When RuAsP (space group Pmn21) (+3% biaxial strain in the (001) plane, other dimensions held) is calculated with DFT (PBEsol), the E_strain is 35.99 meV per atom and the mean in-plane stress σ∥ (positive = tensile) is 11.67 GPa.

When antiperovskite Sr3PbO (space group Pm-3m) (-1% (110) biaxial strain) is calculated with AM05, the E_strain is 1.839 meV per atom and the mean in-plane stress σ∥ (positive = tensile) is -1.130 GPa.

When β-TeO3 (biaxially strained by -4.5% in the (11-20) plane, cell otherwise fixed) is calculated with r2SCAN meta-GGA, the E_strain is 57.43 meV per atom and the mean in-plane stress σ∥ (positive = tensile) is -19.54 GPa.

We ran HSE06 hybrid DFT on Cu2Sb-type MnAlGe (space group P4/nmm) (+2% uniaxial strain along [001]) (remark: doubtful) and found that its E_strain is 3.459 meV per atom and its uniaxial stress σ (positive in tension) is 3.330 GPa.

We ran Stillinger-Weber (force field) on Hg4Se3S (space group Amm2) (-4.5% uniaxial strain along [010]) and found that its E_strain is 9.955 meV per atom and its uniaxial stress σ (positive in tension) is -2.440 GPa.

We ran EAM (force field) on γ-TiAl (-1% uniaxial deformation along [001]) and found that its E_strain is 0.656 meV per atom and its uniaxial stress σ (positive in tension) is -1.232 GPa.

When tetragonal Li2LaAlO4 (space group I-42m) (biaxially strained by +2.4% in the (110) plane, cell otherwise fixed) is calculated with r²SCAN+D3(BJ), the E_strain is 10.34 meV per atom and the mean in-plane stress σ∥ (positive = tensile) is 5.847 GPa.

We ran PET-OMAD-S (machine-learned potential) on rhombohedral LaAlO3 (space group R-3c) (-1.6% uniaxial strain along [0001]) and found that its E_strain is 3.529 meV per atom and its uniaxial stress σ (positive in tension) is -6.564 GPa.

When B3 BeS (+2% (111) biaxial strain) is calculated with WC, the E_strain is 7.464 meV per atom and the mean in-plane stress σ∥ (positive = tensile) is 4.283 GPa.

We ran PET-OMat-S (machine-learned potential) on rhombohedral Na2TaBiO6 (space group R3) (-1.6% (0001) biaxial strain) and found that its E_strain is 4.036 meV per atom and its mean in-plane stress σ∥ (positive = tensile) is -3.336 GPa.

We ran PET-MAD-S 1.6+D3(BJ) (machine-learned potential) on tetragonal K2SeI4 (space group I4/mmm) (under +3.38% shear between [001] and [110]) and found that its E_strain is 0.730 meV per atom and its τ is 0.179 GPa.

We ran PET-OMAD-S (machine-learned potential) on hexagonal Au5Ag (space group P-62m) (under +1.5% shear between [0001] and [11-20]) and found that its E_strain is 0.350 meV per atom and its τ is 0.428 GPa.